Calculated properties

hydroxyl-covered m-HfO2(-111) with terminal OH at 2.3/nm², bridging OH at 2.3/nm² and H2O at 2.3/nm², N atom (in C2H7N, which has no bond to the surface; bonded to H and 2 C; accepting an H bond from O, donating an H bond to O) of reacted Hf(NMe2)4 (split into C6H19HfN3 (with H from the slab, on Hf and O) and C2H7N (with H from the slab, with no bond to the surface)), coverage 0.76 per nm² by PBEsol ΔSCF on r2SCAN+rVV10 geometries (remark: its lab check passed, but had no case like this; other products may be lower) => core-level N 1s binding energy (from the vacuum level of the adsorbate-free surface, calibrated to one measured line) 404.85 eV
amorphous In-Ga-Zn oxide (In:Ga:Zn = 1:2:1), H atom (neighbours Ga at 1.64 Å (which has 3 O), In at 2.35 Å (4 O); nearest O at 2.76 and 2.80 Å) at an O vacancy holding one H (charge +1; as H on metal; the missing O was bonded to 2 In and 1 Ga; nearest metals Ga at 1.9 Å, In at 2.3 Å, In at 2.3 Å, Zn at 3.0 Å and In at 3.7 Å) by LAK on r2SCAN geometries (remark: such values missed their lab check, which had only other elements; a learned potential made the glass) => quadrupole coupling C_Q of ²H 0.062 MHz, field-gradient asymmetry η 0.29
isolated Co adatom on a pseudomorphic Pt monolayer on Ir(111) by transition-state theory on PBEsol with r2SCAN+rVV10's prefactor (remark: not checked against measurements; the added element's arrangement is assumed; only a scale, as the barrier is under 3 kT) => rate per path of hopping in the easiest direction (400 °C) 8.4e+10 s⁻¹
substitutional B on the Ti site in amorphous Ru50Ti50, mean over sites by DFT (r2SCAN) (remark: not checked against measurements; a learned potential made the glass; only 1 site gave a value) => substitution energy (against bulk B and bulk Ti) 1.36 eV
CH3O adsorbed on Mo(321) precovered with 9.0 CO per nm², 1.11 nm² cell by rev-vdW-DF2 (remark: the layer has a lower arrangement that the search missed; the search may have missed a lower arrangement of the layer) => shortest bond from adsorbate O to surface Mo 2.09 Å, C-H bond length within the adsorbate 1.10 Å, C-O bond length within the adsorbate 1.45 Å
aqueous-phase dissociation according to [Hg(NO3)(H2O)5]⁺ ⇄ H⁺ + [Hg(NO3)(OH)(H2O)2] + 2 H2O, ligand, in any protonation state: nitrate by LC-ωPBE-D3(BJ)/SMD//B3LYP-D4 with no outer waters and a literature proton hydration energy (remark: the same calculation in ωB97M-V/SMD missed its lab check; the method's mean absolute error on like measurements is 4.1 log units) => pKa at 25 °C -1.5
rutile tin dioxide in P4_2/mnm, nearest-neighbor Sb_Sn–Ga_Sn pair, charge +1, spin 1/2, about Cs symmetry, nucleus: Sn with 6 O at 2.00 to 2.18 Å, 2.18 Å from the atom with the most spin by hybrid DFT (HSE06) => net spin on the atom (in its Voronoi cell) -0.006 electrons, net s spin on the atom (in its PAW sphere) -0.003 electrons, net p spin on the atom (in its PAW sphere) -0.006 electrons, net d spin on the atom (in its PAW sphere) -0.003 electrons, net f spin on the atom (in its PAW sphere) 0.001 electrons
the reaction Al(Me-amd)(CH3)2* → Al(Me-amd)(CH3)* + CH3* on Al-terminated θ-CuAl2(001), Me-amd: N,N'-dimethylacetamidinate by harmonic transition-state theory on rev-vdW-DF2 (remark: this method missed its lab check on barriers; the barrier may be far too high, as the top wasn't joined to the reactant; no saddle, as the path falls straight to the products) => log10 of the forward rate constant in s⁻¹ (200 °C) 5.5, log10 of the forward rate constant in s⁻¹ (300 °C) 6.6, log10 of the forward rate constant in s⁻¹ (400 °C) 7.3, log10 of the backward rate constant in s⁻¹ (300 °C, per site at unit coverages) 5.0, log10 of the reaction probability per collision from the gas (300 °C) -0.2
rhombohedral LaAlO3 in R-3c, Mn migration by the interstitial mechanism, path: the lowest for long-range travel, charge +2 by hybrid DFT (HSE06) (remark: rough, as the host's stress is far from linear; a rival form or path lies close; not checked against measurements) => migration volume (positive if pressure raises the barrier) 2.4 Å³
F-decorated α-quartz SiO2(0001) (9.7 per nm²) after adsorption of 2.8 HF per nm², 1.44 nm² cell by r2SCAN+rVV10 (remark: a rebuilt layer, which a real surface needn't reach; from a provisional projection) => mean F-Si ICOHP (added F bonded to 1 Si) -9.19 eV, mean F-Si bond order ICOBI (added F bonded to 1 Si) 0.68
gaseous MnF3, name: manganese trifluoride by G0W0@ωB97X-D3(BJ)//ωB97X-D3(BJ) (remark: not checked against measurements) => binding energy of occupied level 13 (counted from the highest, with levels of like energy grouped) 17.5 eV, binding energy of occupied level 14 (counted from the highest, with levels of like energy grouped) 17.9 eV, binding energy of occupied level 15 (counted from the highest, with levels of like energy grouped) 36.4 eV
homogeneous gas-phase protolytic reaction between Hf(CH3O)2(OH)2 and H2O producing Hf(CH3O)(OH)3 and CH3OH by ωB97X-D3(BJ) => activation entropy at 298 K and 1 bar (from separated reactants, singlet path) -172.9 J/(mol K), zero-point contribution to the activation enthalpy (from separated reactants, singlet path) 3.5 kJ/mol
cubic yttrium oxide in Ia-3, nearest-neighbor F_O–Ca_Y pair, charge +1, spin 1/2, on the Y site with 6 O at a mean 2.28 Å, about C1 symmetry, nucleus: O with 4 Y at 2.26 to 2.34 Å, 2.86 Å from the atom with the most spin by hybrid DFT (HSE06) => isotropic ¹⁷O hyperfine coupling a -6.84 MHz, axial ¹⁷O hyperfine coupling b (A∥ = a + 2b) -9.74 MHz, quadrupole coupling eQVzz/h of ¹⁷O -1.43 MHz, field-gradient asymmetry η 0.26, net spin on the atom (in its Voronoi cell) 0.056 electrons, net s spin on the atom (in its PAW sphere) 0.001 electrons
C in Fd-3m, B on C's site next to interstitial C, charge 0, spin 1/2, about Cs symmetry, nucleus: C with 4 C at 1.35 to 1.54 Å, 1.35 Å from the atom with the most spin by r2SCAN on HSE06 geometries (remark: in a test radical the isotropic part was over 25% off the all-electron value) => isotropic ¹³C hyperfine coupling a -26.4 MHz, axial ¹³C hyperfine coupling b (A∥ = a + 2b) 2.09 MHz
ordered Hf0.5Zr0.5O2 in Pc, nearest-neighbor Sr_Hf–Sc_Hf pair, polar orthorhombic phase, Hf and Zr in alternate (001) planes, charge 0, spin 1/2, about C1 symmetry, nucleus: Hf with 7 O at 2.02 to 2.24 Å, 2.1 Å from the atom with the most spin by PBEsol on HSE06 geometries (remark: a lower, rearranged state exists; the isotropic part lacks core polarization) => isotropic ¹⁷⁷Hf hyperfine coupling a -18.5 MHz, axial ¹⁷⁷Hf hyperfine coupling b (A∥ = a + 2b) -0.71 MHz
h-boron nitride in P6_3/mmc, point defect B_N, at the measured lattice, charge -1, spin 1/2, about C3v symmetry by hybrid DFT (HSE06) => net spin on all the B atoms 0.83 electrons, net spin on all the N atoms 0.17 electrons
reaction of Si(OH)3-NHSi(OH)3 (Si3N4 cluster model) with two HF in water to break the Si–N bond, 3 further explicit waters, etchant at 1 mol/L, its parts already together, associative path by PBE0-D3(BJ)/SMD//B3LYP-D4 (remark: this method missed its lab check; the change with temperature is unreliable; ωB97M-V's Si-N barriers are far below those from measured etch rates) => log10 of the Eyring rate per bond in s⁻¹ (80 °C, 1 mol/L of preassociated etchant) 5.6
missing Si atom close to the Si2N2O/Si(001) heterointerface, 9.0 Å into the Si from interface 2, at a site bonded to 4 Si by hybrid DFT (HSE06) (remark: one site in one model; shallow levels aren't counted; a nearby site is lower; a lower state of another sort isn't counted; the defect moves or rebonds away from this site; a broken-symmetry spin state) => stable charge with the Fermi level at the VBM of Si 1 e, stable charge with the Fermi level at the CBM of Si -2 e
CoSi2 in Fm-3m, interstitial O, having pushed one Co off its site by r2SCAN + defect scattering theory (remark: not checked against measurements; less reliable, as a host atom has left its site; another form may be the real one; another form has nearly the same energy) => residual resistivity in the dilute limit 26.0 μΩ cm per at.%
the reaction Ti(C6H6)2(g) → TiC(s) + 8 C(s) + 3 CH4(g) by rev-vdW-DF2 (remark: this method missed its lab check, putting depositions too far uphill) => electronic reaction energy -5.61 eV, reaction free energy with each gas at 1 bar (200 °C) -6.75 eV, reaction free energy with each gas at 1 bar (300 °C) -6.97 eV, reaction free energy with each gas at 1 bar (400 °C) -7.17 eV
reaction AlH(N(CH3)2)2* → Al(N(CH3)2)2* + H* on Al-terminated NiAl(100) by harmonic transition-state theory on r2SCAN+rVV10//rev-vdW-DF2 (remark: the same calculation in rev-vdW-DF2 missed its lab check on barriers) => log10 of the forward rate constant in s⁻¹ (200 °C) 7.8, log10 of the forward rate constant in s⁻¹ (300 °C) 8.7, log10 of the forward rate constant in s⁻¹ (400 °C) 9.4, log10 of the backward rate constant in s⁻¹ (300 °C, per site at unit coverages) 8.7, log10 of the reaction probability per collision from the gas (300 °C) 0.0
a shorted capacitor of wurtzite Al0.67Sc0.33N (0001) between Mo(110) electrodes, 8 cation planes thick, ordered alloy with zigzag chains of the rarer cation, bcc Mo strained to fit the film, abrupt single-domain model, with 1/3 N removed for each outermost cation at its top interface, polarized toward the top interface, at the interface that the polarization points toward by r2SCAN+rVV10 (remark: not checked against measurements) => areal density of contacts from the film's Sc to the electrode's Mo 18.1 per nm², shortest length of contacts from the film's Sc to the electrode's Mo 2.73 Å, mean length of contacts from the film's Sc to the electrode's Mo 3.43 Å
monoclinic gallium oxide, nearest-neighbor Zn_Ga–Si_Ga pair, charge +1, at a 4-fold site of Ga, C1 symmetry by HSE06 at r2SCAN's lattice => mean distance from Si to 4 O neighbours (for the defect's Si) 1.647 Å
shorted parallel-plate capacitor made of (0001)-oriented WZ Al0.67Sc0.33N and (111)-oriented, titanium-terminated TiN electrodes, 8 cation planes thick, ordered alloy with zigzag chains of the rarer cation, rock-salt TiN strained to fit the film, abrupt single-domain model, polarized from bottom to top, with one added H atom in the layer of cation plane 7 from the bottom, one per 55 Å², neutral cell, planes counted from the interface that the polarization points away from by r2SCAN+rVV10 (remark: not checked against measurements; the electrode is strained by up to 5.6%) => mean cation Bader charge in cation plane 1 2.14 e, mean cation Bader charge in cation plane 2 2.23 e, mean cation Bader charge in cation plane 3 2.23 e, mean cation Bader charge in cation plane 4 2.23 e, mean cation Bader charge in cation plane 5 2.22 e, mean cation Bader charge in cation plane 6 2.23 e
gas-phase dissociative electron attachment e⁻ + ScH(OiPr)2 → Sc(OiPr)2 + H⁻ by r2SCAN-D4//ωB97X-D3(BJ) (remark: not checked against measurements) => thermochemical threshold energy at 0 K 2.26 eV
Si(100)-(2×1):H,NH2 with one of each on every dimer and all NH2 along the same edge of the row, C atom (in C9H24HfN3; bonded to 3 H and N; one of 3 alike) of the adsorbed product of the step N-H* + Hf(NEtMe)4 → N-Hf(NEtMe)3* + HNEtMe, coverage 0.85 per nm² by HSE06 ΔSCF on r2SCAN+rVV10 geometries (remark: not checked against measurements; the product may have lower forms) => core-level C 1s binding-energy shift (relative to C bonded to 3 H and N in gaseous Hf(NEtMe)4, a mean over 4 such atoms) -1.15 eV
monoclinic ZrO2 in P21/c, F on O's site next to Y on Zr's site, charge +1, spin 1/2, on the O site with 3 Zr at a mean 2.09 Å, about C1 symmetry, nucleus: F with 2 Zr at 2.13 to 2.29 Å and 1 Y at 2.23 Å, part of the defect, 2.82 Å from the atom with the most spin by PBEsol on HSE06 geometries => net spin on the atom (in its Voronoi cell) 0.003 electrons
WC in P-6m2, Cl migration by the interstitial mechanism, at rest Cl takes a site of C and pushes that atom out by DFT (r2SCAN) (remark: not checked against measurements; the small cell strains the interstitial, raising its energy; the small cell strains the saddle, raising its energy; a lower path may have been missed) => migration barrier for diffusion in three dimensions (without zero-point energy) 4.91 eV, migration barrier for diffusion in three dimensions (with zero-point energy) 4.90 eV
SiH2 on Si-terminated Mo3Si(110) with 17.7 F atoms per nm² preadsorbed, 1.35 nm² cell by rev-vdW-DF2 (remark: the surface itself rearranges; the layer rearranges into a higher form than its reference, and a lower one may exist; an adsorbed state may be short-lived) => net Bader charge on the adsorbate 0.08 e, work function change on adsorption -0.23 eV, highest harmonic wavenumber of the adsorbate 2190 cm-1
surface reaction SiH2I2* → SiH2I* + I* on silicon-terminated tetragonal MoSi2(112) precovered with 1.8 C6H6/nm², 1.65 nm² cell by rev-vdW-DF2 (remark: this method missed its lab check on clean surfaces' barriers) => activation barrier from the adsorbed reactant 0.33 eV, energy of the transition state relative to the gas-phase reactant -0.37 eV
reaction ScCp3* → Sc(cyclo[CCHCHCHCH])Cp2* + H* on Al/Sc-terminated Al3Sc(111) precovered with 2.5 (Cp) per nm², 2.03 nm² cell by RPBE//rev-vdW-DF2 (remark: the surface itself rearranges; an adsorbed state may be short-lived; only an estimate, as no saddle converged; the reactant is unbound in this method, so this means little) => activation barrier from the adsorbed reactant 1.18 eV
the aqueous cleavage of the Si-H bond of SiH(SiH3)2-H (a cluster model of silicon) by HF, 4 further explicit waters, etchant at 1 mol/L, associative path by PBE0-D3(BJ)/SMD//B3LYP-D4 (remark: this method missed its lab check; no saddle was found, so a constrained structure stands in for it) => Gibbs energy of the first transition state relative to the separated reactants (Si-F forms, 25 °C) 78.2 kJ/mol